Simulation summary

HSE06+BSE run on Sc2Si2O7 (space group P21/c) finished: lowest direct exciton binding energy = 1.224 eV, first bright exciton energy EX = 5.616 eV, refractive index at λ = 589 nm from the Bethe–Salpeter equation = 1.879 [experiment: Sc2Si2O7 (thortveitite, C2/m): refractive index = 1.793 (single crystal, at 589 nm, middle principal value)]
DFT (LDA) run on Ca3Co2O6 (space group R-3c), platinum replacing cobalt (Pt_Co) (site 1 of 2), substituted fraction x = 1/8 finished: net spin magnetization integrated over the cell = 10.99 Bohr magnetons, highest spin moment of any atom = 2.614 Bohr magnetons
MACE-MPA-0 (machine-learned potential) run on CsHSe (space group P-1), neutral selenium-site vacancy (V_Se), 36-atom simulation cell, with respect to the elemental phases (remark: doubtful: it relaxed to a cell whose proportions differ from the given one's by over 8%) finished: formation energy E_f = 2.2 eV
r2SCAN+D3(BJ) run on Se8Sn2TaZr (space group P2/m), neutral interstitial zirconium (Zr_i), cell size N_atoms = 36 finished: maximum atomic displacement in the host lattice = 0.301 angstrom
DFT-r2SCAN run on Ru2B3C (space group Fmm2) finished: average volume per atom = 9 Å³/atom
DFT-PBEsol run on Ca3Mg3In2Ga (space group P-62m), (10-10) surface, 13.7 Å film finished: theoretical band gap Eg = 0.0 eV
HISS run on EuRbS2 (space group R-3m), arsenic replacing sulfur (As_S), substituted fraction x = 1/14 finished: net spin magnetization integrated over the cell = 41 Bohr magnetons, highest spin moment of any atom = 6.095 Bohr magnetons
DFT-r2SCAN run on Ir8Rh (100) (space group I4/mmm), 8.1 Å thick film finished: mean distance to the closest neighbouring atom = 2.596 angstrom, distance between the top and bottom atomic planes of the slab = 6.522 angstrom, separation of the closest pair of atoms = 2.572 angstrom
PBEsol+DMFT run on infinite-layer CaCuO2, tungsten replacing calcium (W_Ca), W doping level: 25% finished: maximum PM-phase persistent d-shell moment = 0.000 Bohr magnetons, largest instantaneous d-shell moment m_inst = 0.258 Bohr magnetons
DFT-HSE06 run on Cu2IrMg4 (0001) (space group R-3m), 14.1 Å thick film finished: theoretical band gap Eg = 0.0 eV
DFT-r2SCAN run on MgLa2HfO6 (space group R-3), (11-20) surface, 11.4 Å film finished: valence band maximum below the vacuum level = 6.0 eV
DFT-r2SCAN run on Pb4SnS2Se3 (space group Cm) finished: unit cell dimension a = 7.428 angstrom, b = 4.288 angstrom, unit cell dimension c = 17.68 angstrom, mass density = 7.436 g/cm3, mean distance to the closest neighbouring atom = 3.007 angstrom, conventional-cell β = 98.05 °
DFT-PBEsol run on CaGe2MgNi (space group I-4m2), neutral interstitial oxygen (O_i), 25-atom simulation cell, with respect to the elemental phases finished: formation energy E_f = -2.2 eV
optB88-vdW run on BiO6Sb2Y6 (space group Fmmm) (remark: doubtful) finished: density of states within about 0.4 eV of the Fermi energy = 0.149 states/eV per atom
r2SCAN+D3(BJ) run on SiGe3S8 (space group I-42m) finished: mass density = 3.196 g/cm3, mean distance to the closest neighbouring atom = 2.194 angstrom, unit cell dimension a = 4.867 angstrom, unit cell dimension c = 22.04 angstrom, mean nearest-neighbour (NN) distance of germanium for a coordination number of 4 = 2.233 angstrom, mean nearest-neighbour (NN) distance of silicon for a coordination number of 4 = 2.145 angstrom
r2SCAN-L run on Al4IrNi2Ru (space group R-3m), indium replacing iridium (In_Ir), substituted fraction x = 1/4 (remark: doubtful: it includes the strain energy of another functional's geometry) finished: substitutional energy = 3.6 eV